Calculated properties

Br atom adsorbed on the Al-terminated Al3Ta(110) surface / rev-vdW-DF2 / shortest bond from adsorbate Br to surface Al: 2.58 Å
AlBrCl3 adsorbed on Al-terminated Al3Ti(110) / rev-vdW-DF2 (remark: some starts fell apart, so it may be short-lived) / shortest bond from adsorbate Br to surface Al: 2.69 Å / shortest bond from adsorbate Cl to surface Al: 2.52 Å / Al-Br bond length within the adsorbate: 2.39 Å / longest Al-Cl bond length within the adsorbate: 2.23 Å